Q: What does r2SCAN give for IrTi2 (space group I4/mcm)?
A: The density of states within about 0.2 eV of the Fermi level is 1.076 states/eV per atom.

Q: What does PBEsol give for PdRhTi4 (space group P4/mmm) (-2% biaxial strain in the (001) plane)?
A: The density of states within about 0.2 eV of the Fermi level is 0.660 states/eV per atom, the energy relative to the unstrained cell is 6.801 meV/atom and the mean in-plane stress, positive in tension is -3.334 GPa.

Q: What does PBEsol give for Al2ZnW (space group I-4m2)?
A: The density of states within about 0.2 eV of the Fermi level is 0.142 states/eV per atom.

Task: estimate the LAK result for Ga2Ti2La (space group I4/mmm) (on the lattice of LaSc2Ga2).
Answer: density of states within about 0.2 eV of the Fermi level 0.856 states/eV per atom, spin polarisation near the Fermi level 13.04 % and largest spin moment on one atom 0.897 μB

Task: estimate the HSE06 result for rutile IrO2 (+1.5% uniaxial strain along [001]).
Answer: density of states within about 0.2 eV of the Fermi level 0.390 states/eV per atom

Task: estimate the HSE06 result for AuNb2C (space group R-3m) (+1% biaxial strain in the (10-10) plane).
Answer: density of states within about 0.2 eV of the Fermi level 0.401 states/eV per atom, mean Fermi velocity 5.909 10⁵ m/s, energy relative to the unstrained cell 3.565 meV/atom and mean in-plane stress, positive in tension 3.842 GPa

Q: What does mBEEF give for GaNi (space group Cmcm)?
A: The density of states within about 0.2 eV of the Fermi level is 0.428 states/eV per atom and the mean Fermi velocity is 6.056 10⁵ m/s.

Q: What does r2SCAN give for Ge3Si2C (space group I-4m2) (+0.5% biaxial strain in the (001) plane)?
A: The density of states within about 0.2 eV of the Fermi level is 0.023 states/eV per atom, the energy relative to the unstrained cell is 0.499 meV/atom and the mean in-plane stress, positive in tension is 0.950 GPa.